Simulation summary

r²SCAN predicts that V2GaGe2 (Cmce) has an electrons per atom (filled shells, Ge 4s) of 1.4, a band centre from the Fermi level (filled shells, Ge 4s) of -8.73 eV, an electrons per atom (filled shells, Ge 4p) of 2.7 and a band centre from the Fermi level (filled shells, Ge 4p) of -3.57 eV.

r²SCAN gives orthorhombic La<sub>2</sub>Rh<sub>3</sub>In<sub>5</sub> (Cmc2<sub>1</sub>, No. 36) an electrons per atom (filled shells, La 5d) of 2.2, a band centre from the Fermi level (filled shells, La 5d) of -2.46 eV, an electrons per atom (filled shells, La 4f) of 0.2, a band centre from the Fermi level (filled shells, La 4f) of -1.62 eV, an electrons per atom (filled shells, Rh 4d) of 8.4 and a band centre from the Fermi level (filled shells, Rh 4d) of -2.13 eV.